Computed values

Y3Pd2Al7 (R-3m) (+2% [0001] uniaxial strain, lateral dimensions fixed) was studied in GGA-PBEsol, where its D(E) averaged from about 0.4 eV below to about 0.4 eV above EF equals 0.488 states/eV per atom, its strain energy equals 4.207 meV atom⁻¹ and its uniaxial stress (+ tensile, − compressive) equals 3.714 GPa.
Within GGA-PBEsol, Y2MnS4 (Cmc2_1) (ferromagnetic) is found to have a D(E) averaged from about 0.4 eV below to about 0.4 eV above EF of 0.225 states/eV per atom, a near-EF spin polarization of 80.03 % and a maximum spin magnetic moment on a single atom of 4.108 Bohr magnetons.
Zn4InPbSi2As8 (Amm2) was studied in GGA-PBEsol, where its D(E) averaged from about 0.4 eV below to about 0.4 eV above EF equals 0.304 states/eV per atom.
Within LDA, Zr6FeCd5 (Immm) is found to have a D(E) averaged from about 0.4 eV below to about 0.4 eV above EF of 0.795 states/eV per atom.
Pu2InGa (P4/mmm) was studied in r²SCAN (remark: doubtful: it relaxed to a cell whose proportions differ from the given one's by over 8%), where its D(E) averaged from about 0.4 eV below to about 0.4 eV above EF equals 1.559 states/eV per atom and its maximum spin magnetic moment on a single atom equals 5.327 Bohr magnetons.
PdNi3 (Imm2) (spin-unpolarized) was studied in LDA, where its D(E) averaged from about 0.4 eV below to about 0.4 eV above EF equals 2.447 states/eV per atom.
Nb4W2Si3Ge (Immm) was studied in HISS, where its D(E) averaged from about 0.4 eV below to about 0.4 eV above EF equals 0.427 states/eV per atom.
AgTl5 (I4/mcm) was studied in TM, where its D(E) averaged from about 0.4 eV below to about 0.4 eV above EF equals 0.432 states/eV per atom.
HfTiZr2O2 (Pm) (ordered, space group Pm, 62% unlike pairs) was studied in GGA-PBEsol, where its D(E) averaged from about 0.4 eV below to about 0.4 eV above EF equals 0.408 states/eV per atom and its relative energy vs. the Pm ordering with 46% heteroatomic pairs equals 4.365 meV atom⁻¹.
Mn3STe2 (P3m1) (on the lattice of Zn3STe2) was studied in MS1, where its D(E) averaged from about 0.4 eV below to about 0.4 eV above EF equals 0.422 states/eV per atom, its near-EF spin polarization equals -72.63 % and its maximum spin magnetic moment on a single atom equals 4.467 Bohr magnetons.
BaCaCu8P4 (C2/m) ((100) plane strained biaxially by +1.5%, remaining dimensions unchanged) was studied in GGA-PBEsol, where its D(E) averaged from about 0.4 eV below to about 0.4 eV above EF equals 0.351 states/eV per atom, its strain energy equals 3.584 meV atom⁻¹ and its mean biaxial stress (tension positive) equals 2.537 GPa.
Within GGA-PBEsol, Ti2Co2SiGe (Pm) (ordered, space group Pm, 58% unlike pairs) is found to have a D(E) averaged from about 0.4 eV below to about 0.4 eV above EF of 0.768 states/eV per atom and a relative energy vs. the Pmc21 ordering with 25% heteroatomic pairs of -0.042 meV atom⁻¹.
InGa2Sb3As6 (P3m1) was studied in r2SCAN+D4, where its D(E) averaged from about 0.4 eV below to about 0.4 eV above EF equals 0.301 states/eV per atom.
Within r²SCAN, CeIr3 (R-3m) (-1.6% uniaxial deformation along [11-20]) (remark: doubtful: the cells may differ in a second way, such as a distortion that only some of them made, so their differences needn't come from the stated change) is found to have a D(E) averaged from about 0.4 eV below to about 0.4 eV above EF of 1.405 states/eV per atom, a strain energy of 2.694 meV atom⁻¹ and a uniaxial stress (+ tensile, − compressive) of -3.009 GPa.
Within r²SCAN, Sc2RuAu (P4_2/mmc) is found to have a D(E) averaged from about 0.4 eV below to about 0.4 eV above EF of 0.457 states/eV per atom.
Within GGA-PBEsol, nickelphosphide (Ni3P) (-1.2% uniaxial deformation along [001]) is found to have a D(E) averaged from about 0.4 eV below to about 0.4 eV above EF of 0.650 states/eV per atom, a strain energy of 0.885 meV atom⁻¹ and a uniaxial stress (+ tensile, − compressive) of -2.097 GPa.